Compound	Symmetry	Case	Theory	Remark	Result
bare InP(110) following nitrogen adsorption, 4.1 × 10¹⁴ cm⁻² N added	-	reaction NH3(g) → N(surface) + 3/2 H2(g), periodic surface cell, 1.47 nm² in area	HSE06//r²SCAN+rVV10	r2SCAN+rVV10 missed its lab check on metals; a rebuilt layer, which a real surface needn't reach	mean energy of reaction for building up this coverage from zero 1.41 eV
β-phase Si3N4(0001) at coverages of 6.0 NH2 nm⁻² and 6.0 NH nm⁻²	-	reaction N-H* + InEt3 → N-InEt2* + C2H6 (first ligand exchange), simulation box cross-sectional area: 1.50 nm2	rev-vdW-DF2//r²SCAN+rVV10	not checked against measurements	initial-state adsorption energy ΔE_ads (negative if energetically favourable) -1.06 eV; reaction energy from separated reactants to separated products -0.91 eV; reaction energy at the best site found, after byproduct desorption and relative to the separated reactants -1.20 eV; E(adsorbed products before desorption) − E(separated reactants) -1.16 eV; gaseous product desorption energy 0.25 eV
3C-SiC	-	Si on the C site (Si_C), 3C polytype, charge +1, spin 1/2, about Cs symmetry, nucleus: Si with 3 C at 1.86 to 1.88 Å and 1 Si at 2.16 Å, 2.16 Å from the atom with the most spin, mean of 2 alike	PBEsol on HSE06 geometries	the isotropic part lacks core polarization	Fermi-contact hyperfine coupling a for silicon-29 4.15 MHz; axial component b of the ²⁹Si hyperfine tensor (A∥ = a + 2b) -2.45 MHz
amorphous SiO2 with 4.1 F per nm²	-	etch step (*O)2SiF2 + Cl2(g) → (*O)SiClF2 + *OCl (Cl2 breaking the Si-O back bond), at a site where one Si atom starts bonded to F at 1.56, F at 1.58, O at 1.60, O at 1.61 Å, 1.45 nm² cell	RPBE//r²SCAN+rVV10	r2SCAN+rVV10 missed its lab check on barriers; a lower path may exist; one patch of a glass that a learned potential made; one site of one small amorphous model; the surface is metastable, as it has a lower form	reaction barrier with respect to the adsorbed reactant 2.28 eV; TS energy relative to separated reactants 2.66 eV; reverse barrier 1.32 eV; Ea,overall (largest rise from any state to a later one) 2.66 eV
rock salt ZnO with La on 4.17% of the cation sites and compensating vacancies on 2.08% of the cation sites	-	stress-free, one quasi-random Zn45La2O48 cell	GGA-PBEsol	the same calculation in HSE06 missed its lab check	computed VBM–CBM gap (counting any defect levels) 1.11 eV
beta-Ga2O3	C2/m, No. 12	Fe–In defect pair (Fe_Ga–In_Ga), charge 0, spin 5/2, on the Ga site with 6 O at a mean 2.00 Å and the Ga site with 6 O at a mean 2.00 Å, about C1 symmetry, nucleus: O with 3 Ga at 1.86 to 2.09 Å and 1 Fe at 2.07 Å, 2.07 Å from the atom with the most spin	HSE	-	¹⁷O isotropic hyperfine coupling constant -9.89 MHz; anisotropic ¹⁷O hyperfine coupling constant b (A∥ = a + 2b) -2.97 MHz; ¹⁷O quadrupolar coupling constant CQ -2.71 MHz; η 0.38; Voronoi atomic spin population ρ 0.085 electrons; s contribution to the site's PAW-sphere spin magnetisation 0.006 electrons
(001)-oriented monoclinic HfO2 on amorphous SiO2	-	Si atom (bonded to 1 H at 1.48 Å and 4 O at 1.67 to 1.76 Å; bonded to the added H; 4.7 Å into the amorphous SiO2 from the interface) at interstitial H (charge -1; 4.7 Å into the amorphous SiO2 from the interface) in a stack	HSE06 ΔSCF	atoms' shifts narrowly missed their lab check; one small model of the interface; the frozen core made Si's shifts 12% too large in test molecules	Si 2p chemical shift relative to the same atom in the absence of the defect -2.24 eV
amorphous InGaO_x (In/Ga = 1/1)	-	O atom (bonded to 3 Ga at 1.84 to 1.94 Å), sample 5, generated by quenching, no defect introduced	r²SCAN	such values missed their lab check; a learned potential made the glass	¹⁷O quadrupolar coupling constant C_Q 5.89 MHz; quadrupole asymmetry parameter η 0.50